Calculated properties

60 nm Si with [P] = 4×10²⁰ cm⁻³ on a background of [B] = 5×10¹⁸ cm⁻³ (anneal: 1250 °C, 0.001 s, interstitial multiplier 0.8) | r2SCAN solubility by mass action in a pair-diffusion simulation | activated dopant concentration at the surface 30.5 10¹⁹ cm⁻³
Ge:Ga (60 nm, 2×10¹⁹ cm⁻³) on Ge:As (1×10¹⁶ cm⁻³) annealed for 0.3 s at 750 °C | r2SCAN solubilities by mass action, with pair-diffusion equations | activated dopant concentration at the surface 2.00 10¹⁹ cm⁻³
diffused junction in Ge (N_Ga = 4×10²⁰ cm⁻³ in a 60 nm starting layer, substrate N_P = 1×10¹⁷ cm⁻³, T_anneal = 850 °C, t_anneal = 0.003 s) | VASP (PBE) | activated dopant concentration at the surface 37.8 10¹⁹ cm⁻³